With r2SCAN+rVV10, we obtain for the reaction C3H9OSi* + H* → C3H10OSi at a full inhibitor layer of (dimethylamino)trimethylsilane (bound by SiMe3(NMe2) + H* → SiC3H9* + C2H7N; 3.1 per nm²) on surface-hydroxylated (-111)-oriented monoclinic HfO2 carrying 2.3 terminally bound and 2.3 bridged OH per nm² (cell footprint 1.31 nm²) an atoms-in-molecules (AIM) charge of the reacting Hf atom at the transition state of 2.71 e and an atoms-in-molecules (AIM) charge of the reacting H atom at the transition state of 0.61 e.